triclinic Co6CaO12 (P-1), temperature: 300 by HSE06 -> share of the heat-carrying phonons' scattering that is by four-phonon collisions at 300 K by the Boltzmann equation in HSE06 4.1 %, free path beyond which half of the heat is carried at 300 K by the Boltzmann equation in HSE06 42.3 nm
Ag2V2Te3 (P63/mmc), temperature: 300 by HSE06 -> share of the heat-carrying phonons' scattering that is by four-phonon collisions at 300 K by the Boltzmann equation in HSE06 11.6 %, free path beyond which half of the heat is carried at 300 K by the Boltzmann equation in HSE06 29.2 nm